{"compound": "third transition state in the aqueous cleavage of the Si-O bond of Si-OH at a corner of the cage Si4O6, whose other corners bear H (a cluster model of SiO2) by HF with H3O⁺", "system": "3 further explicit waters, etchant at 1 mol/L, its parts already together, associative path; at this point: Si-O breaks", "method": "ωB97M-V/SMD//B3LYP-D4", "Si–O(leaving group) Wiberg bond index": 0.18, "intrinsic atomic orbital partial charge on the central silicon atom [e]": 1.96, "leaving-oxygen IAO charge [e]": -0.70}
{"compound": "Br⁻ formation from gaseous ZrCl2Br by electron-induced ion-pair dissociation, leaving ZrCl2⁺", "method": "CCSD(T)//ωB97X-D3(BJ)", "remark": "not checked against measurements", "0 K thermochemical limit for the reaction [eV]": 8.60}
{"compound": "amorphous CaMgSi2O6", "system": "reaction Mg-O + H2O → Mg-OH + H-O of one molecule with one Mg-O bond, at one 1.91 Å bond picked as typical, with the attacked Mg bonded to 4 O, and the leaving O to 1 Si, 1 Mg and 1 Ca at angles of 98° and 142° to the bond, in the product", "method": "r2SCAN+rVV10", "remark": "a learned potential made the glass; other bonds change too; the attacked bond doesn't fully break", "distance between the attacked Mg and the leaving O [angstrom]": 2.15, "Mg–O distance (attacked atom to the molecule's O) [angstrom]": 1.96, "distance of the transferred hydrogen atom from the molecule's oxygen atom [angstrom]": 3.09, "r(leaving O···transferred H) [angstrom]": 1.00}
{"compound": "one Kr atom on free-standing graphene with a six-atom hole (one ring)", "method": "rev-vdW-DF2 on r2SCAN+rVV10 geometries", "remark": "r2SCAN+rVV10 missed its lab check on the few such cases measured; partly strain, at r2SCAN+rVV10's lattice constant", "transition-state energy E_TS for crossing the membrane, relative to the free gas [eV]": 0.47, "permeation barrier from the physisorbed state [eV]": 0.60}